DFT results

| Crystal | Space group | Case | Theory | Remark | Smallest eigenvalue of the on-site force-constant matrix of Si [eV/Å²] | on-site force constant of Si along the intermediate principal axis [eV/Å²] | Maximum principal value of the onsite force-constant tensor Φii of the silicon atom [eV/Å²] |
|---|---|---|---|---|---|---|---|
| zinc-blende ZnSe | F-43m | Si on Se's site, neutral, 2 unpaired electrons | r²SCAN | rough, as its electronic state depends on the k-points | 3.9 | 4.9 | 9.1 |